crystal; symmetry; theory; total DOS at the Fermi energy [states/eV per atom]
Al2COZr4; P-3m1, No. 164; PBEsol; 0.437